Calculated properties

| compound | symmetry | case | functional | remark | result |
|---|---|---|---|---|---|
| reaction O2* → 2 O* on Sc/Si-terminated ScSi(010) (axes c < a < b) | - | - | r2SCAN+rVV10//rev-vdW-DF2 | the same calculation in rev-vdW-DF2 missed its lab check; the program warned about an electronic state; it probably has a faster way to split | activation barrier relative to the adsorbed reactant 0.35 eV; E_a,app (from the gas-phase reactant) -3.63 eV |
| a-InGaZnO₄ cooled at a rate of 270 × 10¹² K/s | - | O atom (of a hydroxyl; neighbours Ga at 1.93 Å (which has 4 O), Zn at 2.00 Å (4 O), Ga at 2.29 Å (5 O); H at 0.968 Å; 0.97 Å from the defect) at interstitial H (charge +1; as a hydroxyl; nearest metals Ga at 2.5 Å, Zn at 2.5 Å, Ga at 2.7 Å, Ga at 3.4 Å and In at 3.4 Å) | HSE06 on r2SCAN geometries | such values missed their lab check; a learned potential made the glass | ¹⁷O NMR quadrupolar coupling parameter C_Q -6.60 MHz; electric field gradient asymmetry parameter 0.44 |
| RuSi | Pm3̄m | boron interstitial defect, in equilibrium with B₂H₆ and H₂ at 1 bar each, compound phases excluded | RPBE on rescaled r2SCAN geometries | not checked against measurements | log₁₀ c_eq (dissolved B atoms per host atom, T = 100 °C) -28.1; log₁₀ c_eq (dissolved B atoms per host atom, T = 400 °C) -13.3; log₁₀ c_eq (dissolved B atoms per host atom, T = 800 °C) -6.3 |
| fragmentation of surface-bound MoO(HCl)(NH₂)Cl₂ into surface-bound MoO(NH₂)Cl₂ and HCl on the (001) face of beta-Mo₂N terminated by molybdenum and nitrogen | - | - | rev-vdW-DF2 | this method missed its lab check; the saddle is mainly another motion than the bond's breaking | activation barrier relative to the adsorbed reactant 0.71 eV |
| SiH₂Cl₂ on a free-standing graphene monolayer | - | intact molecule, surface coverage 0.77 nm^-2 | r2SCAN+rVV10 | not checked against measurements | adsorption energy, negative when adsorption is favourable -0.33 eV |
| [Sn(HPO₄)(OH)₂]2− in water | - | trigonal pyramidal, singlet, ligand bound by 1 phosphoryl O, protonated at phosphoryl O; ligand, in any protonation state: phosphate | B3LYP-D4/C-PCM with no outer waters | - | r(O–H) for the most positive H 0.970 Å; zero-point energy 138.2 kJ mol⁻¹; coordination number of Sn 3 |
| amorphous HfO2 with 6.7 OH per nm² | - | reaction Hf(NMe2)4 → HfC8H24N4(H)* (in which the surface's O-H bond parts, with what it took from the surface in brackets; Hf(NMe2)4 = tetrakis(dimethylamido)hafnium) at a full inhibitor layer of (diethylamino)trimethylsilane (bound by SiMe3(NEt2) + H* → SiC3H9* + C4H11N; 2.5 per nm²), 1.19 nm² cell, gas at 10 Pa | transition-state theory on r2SCAN+rVV10 | not checked against measurements; a product has no bond to the surface, and might desorb; one patch of a glass that a learned potential made; the product can fall back, so it assumes a further step that takes 1 s; with estimated vibrations | log10 of the net rate per site in s⁻¹ at 150 °C, ignoring competing reactions -13.7; log10 of the net rate per site in s⁻¹ at 250 °C, ignoring competing reactions -15.1; log10 of the net rate per site in s⁻¹ at 350 °C, ignoring competing reactions -16.0 |
| amorphous Ta₂O₅ with 4.7 OH per 100 Å² of surface | - | reaction O-H* + HfCp2Me2 → O-Hf(C5H5)2Me* + CH4 (HfCp2Me2 = bis(cyclopentadienyl)dimethylhafnium), A = 1.27 nm² per cell | r2SCAN+rVV10 | not checked against measurements; one patch of a glass that a learned potential made; the slab has a lower form | ΔE_r for forming the adsorbed products from the non-interacting reactants -3.18 eV; energy of the separated products relative to the separated reactants -2.94 eV; desorption energy of the gaseous by-product 0.24 eV |
| amorphous GaZnO_x (Ga/Zn = 1/1) | - | O atom (bonded to 2 Ga and 1 Zn; to 2 Ga and 2 Zn without the defect; 3.19 Å from the defect) at interstitial H (charge -1; as a hydroxyl; nearest metals Ga at 2.5 Å, Ga at 2.5 Å, Zn at 2.5 Å, Zn at 2.6 Å and Zn at 2.8 Å) | HSE06 on r2SCAN geometries | such values missed their lab check; a learned potential made the glass; metals trap two of the electrons, and in HSE06 such forms are almost never as stable as charge +1 | ¹⁷O NMR quadrupolar coupling parameter C_Q 4.76 MHz |
| β-Si₃N₄ | - | pair made of a carbon-for-silicon substitution and an oxygen-for-nitrogen substitution, charge -2, spin 1/2, on the N site with 3 Si at a mean 1.74 Å, about C1 symmetry, nucleus: Si with 4 N at 1.71 to 1.74 Å, 2.51 Å from the atom with the most spin | PBEsol on HSE06 geometries | the isotropic part lacks core polarization | ²⁹Si a_iso -65.4 MHz; anisotropic HF interaction constant b for ²⁹Si (defined by A∥ = a + 2b) -3.76 MHz |
| α-quartz SiO₂ | - | rhenium-for-silicon substitution, N↑ − N↓ equivalent to 1 μB at q = +2 and 2 μB at q = +1 | r2SCAN meta-GGA | this method missed its lab check | (+2/+1) level relative to the valence band maximum 0.93 eV; (+2/+1) level's depth below the conduction band minimum 5.68 eV |
| 4H-SiC | P63mc | Hf on Si's site, in its lowest form at each charge | r2SCAN meta-GGA | not checked against measurements | relaxation volume of the defect with charge 0 10.0 Å³; strain derivative of the formation energy in charge state 0 under tensile biaxial strain in the (001) plane -302 meV/%; formation energy change per unit tensile strain under [100] uniaxial stress, defect charge 0 -121 meV/% |
| Hf(NEt2)4 adsorbed on amorphous Al2O3 with 7.2 OH per nm² | - | intact molecule, surface coverage 0.45 nm^-2 | ωB97M-V//r2SCAN+rVV10 | not checked against measurements; one small patch, and a learned potential made the glass; the surface is metastable, as it has a lower form; at best metastable, as a reacted form is lower in r2SCAN+rVV10 | adsorption energy, negative when adsorption is favourable -1.55 eV |
| reaction Ru(tmm)(CO)3(g) + SiCl4(g) → Ru(s) + SiCl2(g) + 2 C2H2(g) + 3 CO(g) + 2 HCl(g) | - | tmm: trimethylenemethane | ωB97M(2) with measured sublimation enthalpies | the same calculation in ωB97M-V missed its lab check | enthalpy of reaction at 298 K 8.99 eV |
| a 5-atom Ru cluster on bare θ-TaN(0001), ending in Ta | - | unreacted with the surface | DFT (PBEsol) | the same calculation in r2SCAN+rVV10 missed its lab check; a larger cell may hold a lower, longer shape | energy of the heaped or upright form less the flat-lying form 3.28 eV |
| polar orthorhombic (Pca21) Hf0.5Zr0.5O2 with Zn on 6.25% of the cation sites and compensating vacancies on 3.12% of the O sites | - | stress-free, one quasi-random Hf15Zr15Zn2O62 cell | DFT (PBEsol) | - | average clamped static dielectric constant 24.6; low-frequency dielectric constant along [100], the long axis, at constant strain 21.4; b-axis static k value at fixed strain 25.7; static relative permittivity ε_r along the polar c-axis at constant strain 26.8 |
| gaseous GaMe2(SiMe3) | - | name: dimethyl(trimethylsilyl)gallium | ωB97M-V without VV10//ωB97X-D3(BJ) | not checked against measurements | mean static electronic polarisability 18.5 Å³ |
| free-standing (110) slab of tetragonal (P42/nmc) ZrO₂ with 8 cation layers | - | pristine surface, indexed using lattice parameters 3.6, 3.6 and 5.2 Å | r2SCAN+rVV10 | not checked against measurements; it may have no barrier to the lower form; only metastable | average net cation charge from Bader analysis in cation layer 1 from the surface, mean of both surfaces 2.61 e; average net cation charge from Bader analysis in cation layer 2 from the surface, mean of both surfaces 2.68 e; average net cation charge from Bader analysis in cation layer 3 from the surface, mean of both surfaces 2.68 e; average net cation charge from Bader analysis in cation layer 4 from the surface, mean of both surfaces 2.68 e |
| Al(CH₃)Br* fragmentation step giving AlBr* + CH₃* on an Mo(110) slab | - | - | rev-vdW-DF2 | this method missed its lab check; a bond is so stretched that an adsorbate may be little more than its pieces; the barrier may be far too high, as the path may not begin at the reactant's lowest pose; no saddle, as the path falls straight to the products | top of the proposed energy profile, referenced to the adsorbed reactant 0.80 eV |
| the Σ7 (321)[-111] symmetric tilt grain boundary in diamond-cubic Ge | - | - | HSE06 hybrid DFT | from thin grains and few k-points, so it can be tenths of an eV off | calculated E_gap 0.71 eV; highest occupied eigenvalue relative to the bulk VBM -0.07 eV; lowest empty level referenced to the bulk CBM -0.08 eV |
| first transition state in the aqueous cleavage of the Si-Ge bond of Si(OSiH3)3-GeH3 (a cluster model of SiGe under its native oxide) by HF | - | 3 further explicit waters, etchant at 1 mol/L, associative path; at this point: Si-F forms and H transfer | B3LYP-D4/C-PCM | - | distance between the central Si and the leaving Ge 2.378 Å; modulus of the imaginary frequency ω_i 107 cm^-1; r(Si–F, forming) 2.070 Å; angle θ between the incipient bond and the bond to the leaving group (LG) 80 deg |
| gas-phase DI channel e⁻ + WOCl₄(OH₂) → 2e⁻ + WOCl₃(OH₂)⁺ + Cl | - | - | B2GP-PLYP-D3(BJ)//ωB97X-D3(BJ) | not checked against measurements | reaction threshold energy from thermochemistry at 0 K 10.52 eV |
| gaseous GeHMe2 | - | name: hydridodimethylgermanium | r2SCAN-D4//ωB97X-D3(BJ) | not checked against measurements | VIE 7.76 eV; AIE 6.84 eV; vertical EA 0.48 eV; EA_ad 1.19 eV; anion vertical detachment energy 1.69 eV |
| the first transition state in the aqueous cleavage of the Si-H bond of Si(SiH3)(SnH3)(OH)-H (a cluster model of SiGeSn) by HF | - | 3 further explicit waters, etchant at 1 mol/L, associative path; at this point: Si-F forms and 2 H transfers | ωB97M-V/SMD//B3LYP-D4 | - | Wiberg bond index of the Si–H bond to the leaving group 0.89; IAO atomic charge at the Si centre 0.77 e; IAO charge q(H) of the leaving atom -0.16 e; Wiberg bond index of the forming Si–F bond 0.20 |
| free-standing Hf₀.₅Zr₀.₅O₂ slab (parent phase: polar orthorhombic Pca21, orientation: (001), cation layers: 6) | - | polar c axis, alternating Hf and Zr planes, 2 H₂O adsorbed on each surface per 26 Å² cell, surfaces labeled by the as-cut polarization | r2SCAN+rVV10 | not checked against measurements | polymorph energy of the bulk from which the slab was cut, measured from the monoclinic (P21/c) bulk 39.3 meV per cation |
| reaction RhCp(CO)2* → Rh(CO)2* + (Cp)* on Rh(111) precovered with 5.1 O per nm² | - | in-plane cell area 1.57 nm² | rev-vdW-DF2 | this method missed its lab check on clean surfaces' barriers; a lower path may have been missed; DFT didn't follow the whole path | activation barrier relative to the adsorbed reactant 1.39 eV; E_a,app (from the gas-phase reactant) -1.35 eV |
| S solute at the Ir(111)∥bcc-Ta(110) CSL interface | - | 0.77 nm² of interface per solute atom, supercell with 6:5 surface cells, rotation angle 19.5°, in-plane strains in Ta of 0.8% and -1.3% | RPBE | the same calculation in r2SCAN missed its lab check; an idealized interface, with no sites tried inside the Ta; the conductor would break within itself first | Rice-Wang change in work of separation per solute atom, solute on the Ir fracture surface (negative if embrittling) -3.29 eV |
| atomic Al adsorbed on Al-terminated Al3Ti(110) | - | - | RPBE//rev-vdW-DF2 | the same calculation in rev-vdW-DF2 missed its lab check | formation energy with solid elemental Al as reference 0.03 eV |
| the gas-phase dissociative ionization e⁻ + CF2ICF2I → CF2ICF2⁺ + I + 2 e⁻ | - | parent molecule: tetrafluoro-1,2-diiodoethane | r2SCAN-D4//ωB97X-D3(BJ) | - | reaction threshold energy from thermochemistry at 0 K 10.47 eV |
| a single Cu adatom on Cu(110) under 1.5% of biaxial compression | - | - | transition-state theory on r2SCAN+rVV10 | not checked against measurements; the prefactor is assumed, and may be tenfold off | rate per path of the adatom exchange mechanism with a surface-layer atom at 25 °C 6.5e+06 s⁻¹; rate per path of the adatom exchange mechanism with a surface-layer atom at 100 °C 8.7e+07 s⁻¹; rate per path of the adatom exchange mechanism with a surface-layer atom at 250 °C 1.7e+09 s⁻¹; rate per path of the adatom exchange mechanism with a surface-layer atom at 400 °C 8.5e+09 s⁻¹ |
| surface dissociation step OSiO* + * → SiO* + O* on Al/Ni-terminated NiAl(110) | - | - | rev-vdW-DF2 | this method missed its lab check | activation barrier relative to the adsorbed reactant 0.84 eV |
| YAG (Y3Al5O12) | Ia-3d | W on Y's site | DD-RSH-CAM | spin-orbit coupling matters here, and is left out; less sure for a partly filled d or f shell; the carriers may be the host's own; a charge may not be stable; the host's gap may be too wide | (0/-1) level relative to the valence band maximum 7.13 eV; (0/-1) level's depth below the conduction band minimum 0.96 eV |